According to rev-vdW-DF2//PBE0-D3(BJ), the gas-phase reaction RuO4 → RuO3 + O (remark: not checked against measurements) has a reaction enthalpy at 298 K of 485.2 kJ/mol.